| compound | symmetry | system | functional | density of states within about 0.4 eV of the Fermi level [states/eV per atom] |
|---|---|---|---|---|
| tungsten mononitride (WN) | P6_3mc, #186 | (10-10) slab, t_film = 7.6 Å | GGA-PBE | 0.594 |